DFT results

| formula | symmetry | system | method | remark | result |
|---|---|---|---|---|---|
| ordered CdS0.5Se0.25Te0.25 | P3m1 | +1.2% shear strain between [0001] and [1-100] | MACE-MPA-0 (machine-learned potential) | - | energy relative to the unstrained cell 0.160 meV/atom; shear stress 0.143 GPa |
| W2MoSi6 | C222 | -1% biaxial strain in the (001) plane | GGA-PBE | - | energy relative to the unstrained cell 3.626 meV/atom; mean in-plane stress, positive in tension -4.275 GPa |
| Sc2PbS4 | Pnma | +2.4% biaxial strain in the (001) plane, other dimensions held | PET-MAD-S 1.6 (machine-learned potential) | - | energy relative to the unstrained cell 10.52 meV/atom; mean in-plane stress, positive in tension 3.022 GPa |
| ordered TiSnS3.5Se0.5 | - | sheet, +3.2% uniaxial strain along a shortest lattice vector | LDA | doubtful | energy relative to the unstrained cell 6.473 meV/atom |
| MgNiCr4O8 | F-43m | +3.6% biaxial strain in the (111) plane, other dimensions held | rigid-ion Morse (force field) | - | energy relative to the unstrained cell 34.09 meV/atom; mean in-plane stress, positive in tension 13.25 GPa |
| ordered Ga0.5Al0.5As0.5Sb0.5 | R3m | +6.75% shear strain between [0001] and [1-100] | GGA-PBEsol | - | energy relative to the unstrained cell 10.28 meV/atom; shear stress 1.841 GPa |
| zinc-blende ZnSe | - | +1% biaxial strain in the (001) plane | PET-OMat-S (machine-learned potential) | - | energy relative to the unstrained cell 1.067 meV/atom; mean in-plane stress, positive in tension 0.720 GPa |
| TaWMo2Se8 | Pmm2 | +2.25% shear strain between [100] and [001] | PBE+D3(BJ) | - | energy relative to the unstrained cell 2.238 meV/atom; shear stress 1.567 GPa |